DFT results

DFT-LDA run on trigonal B3PAsSb [P3m1] (remark: without LO-TO splitting) finished: top zone-centre optical mode = 764 cm^-1
r2SCAN+rVV10 run on rhombohedral MoAsBr [R3m], at 2 GPa (remark: without LO-TO splitting) finished: top zone-centre optical mode = 319 cm^-1
GFN1-xTB (tight binding) run on rhombohedral B2NP [R3m] (remark: without LO-TO splitting) finished: top zone-centre optical mode = 953 cm^-1
r²SCAN run on WPI, two-dimensional crystal, strained +3% along both in-plane axes (remark: without LO-TO splitting) finished: top zone-centre optical mode = 311 cm^-1